DFT results

1. SnCaTe2 (P4/mmm, tetragonal): r²SCAN volume per atom 32.6 Å3/atom
2. PtCuRu2O8 (Immm, orthorhombic): PBEsol volume per atom 10.3 Å3/atom
3. La4Te2Se2H3F (Cm, monoclinic): r²SCAN volume per atom 21.9 Å3/atom
4. Ta2Nb3Ge (R-3m): MACE-MPA-0 (machine-learned potential) volume per atom 18.0 Å3/atom